DFT results

Calculations on TaI$_4$ surface species on a TaSi$_2$(10-12) slab with silicon termination with detailed balance with unit sticking on r2SCAN+rVV10//rev-vdW-DF2 (remark: the same calculation in rev-vdW-DF2 missed its lab check on binding energies) yield a log10 of the desorption rate constant in s⁻¹ (200 °C) of -21.7, a log10 of the desorption rate constant in s⁻¹ (300 °C) of -14.8 and a log10 of the desorption rate constant in s⁻¹ (400 °C) of -10.0.
With detailed balance with unit sticking on optB88-vdW//rev-vdW-DF2, we obtain for Si/Ti-terminated Ti$_5$Si$_3$(0001) with adsorbed CH$_3$Cl (remark: the same calculation in rev-vdW-DF2 missed its lab check on binding energies; the program warned about an electronic state; some starts fell apart, so it may be short-lived) a log10 of the desorption rate constant in s⁻¹ (200 °C) of 7.5, a log10 of the desorption rate constant in s⁻¹ (300 °C) of 8.7 and a log10 of the desorption rate constant in s⁻¹ (400 °C) of 9.6.
Calculations on AlI/γ-TiAl(110) (Al-terminated) with detailed balance with unit sticking on r2SCAN+rVV10//rev-vdW-DF2 (remark: the same calculation in rev-vdW-DF2 missed its lab check on binding energies; the slab's lower magnetic state isn't used) yield a log10 of the desorption rate constant in s⁻¹ (200 °C) of -14.6, a log10 of the desorption rate constant in s⁻¹ (300 °C) of -9.3 and a log10 of the desorption rate constant in s⁻¹ (400 °C) of -5.6.
With detailed balance with unit sticking on RPBE//rev-vdW-DF2, we obtain for HCN adsorbed on θ-CuAl$_2$(001) with Al termination (remark: the same calculation in rev-vdW-DF2 missed its lab check on binding energies; the surface itself rearranges) a log10 of the desorption rate constant in s⁻¹ (200 °C) of 5.8, a log10 of the desorption rate constant in s⁻¹ (300 °C) of 7.8 and a log10 of the desorption rate constant in s⁻¹ (400 °C) of 9.2.
Calculations on NHNH/Ir(211) with detailed balance with unit sticking on RPBE//rev-vdW-DF2 (remark: the same calculation in rev-vdW-DF2 missed its lab check on binding energies) yield a log10 of the desorption rate constant in s⁻¹ (200 °C) of -6.6, a log10 of the desorption rate constant in s⁻¹ (300 °C) of -2.5 and a log10 of the desorption rate constant in s⁻¹ (400 °C) of 0.4.
With detailed balance with unit sticking on r2SCAN+rVV10//rev-vdW-DF2, we obtain for SiClI3 adsorbed on Si-terminated C54-TiSi2(111) (remark: the same calculation in rev-vdW-DF2 missed its lab check on binding energies) a log10 of the desorption rate constant in s⁻¹ (200 °C) of 10.7, a log10 of the desorption rate constant in s⁻¹ (300 °C) of 11.7 and a log10 of the desorption rate constant in s⁻¹ (400 °C) of 12.5.
With detailed balance with unit sticking on optB88-vdW//rev-vdW-DF2, we obtain for HMe-amd adsorbed on Si-terminated IrSi(011) (axes b < a < c) (HMe-amd: N,N'-dimethylacetamidine) (remark: the same calculation in rev-vdW-DF2 missed its lab check on binding energies) a log10 of the desorption rate constant in s⁻¹ (200 °C) of -4.8, a log10 of the desorption rate constant in s⁻¹ (300 °C) of -0.9 and a log10 of the desorption rate constant in s⁻¹ (400 °C) of 1.8.
Calculations on the SiBr$_4$–MoSi$_2$(110) adsorption system (tetragonal substrate, molybdenum/silicon surface termination) with detailed balance with unit sticking on RPBE//rev-vdW-DF2 (remark: the same calculation in rev-vdW-DF2 missed its lab check on binding energies) yield a log10 of the desorption rate constant in s⁻¹ (200 °C) of 6.7, a log10 of the desorption rate constant in s⁻¹ (300 °C) of 8.3 and a log10 of the desorption rate constant in s⁻¹ (400 °C) of 9.4.